DFT results

formula & case & theory & remark & distance from the attacked Sn to the leaving O [Å] & distance from the attacked Sn to the molecule's Br [Å] & distance from the molecule's Br to the transferred H [Å] & distance from the leaving O to the transferred H [Å] \\
\hline
SnO$_{2}$ with an amorphous structure & reaction Sn-O + HBr → Sn-Br + H-O of one molecule with one Sn-O bond, post-reaction structure, one 2.04 Å bond selected for a low transition state, 6 O on the attacked Sn, 3 Sn on the leaving O, angles to that bond at O of 100° and 121° & r²SCAN+rVV10 & a learned potential made the glass; other bonds change too; the molecule splits at another bond first; the attacked bond doesn't fully break & 2.16 & 2.66 & 3.23 & 1.04 \\